crystal & symmetry & system & theory & result \\
\hline
perovskite calcium stannate & - & hydrogen in an interstitial position & r2SCAN, against HSE06's band edges & E$_{f}$(H_i⁺, E$_{F}$ = E$_{VBM}$) -1.96 eV \\
Be1 Cu2 Si1 Te4 & Pmn2$_{1}$ & - & r2SCAN+rVV10 & formation energy per atom -0.2 eV atom⁻¹ \\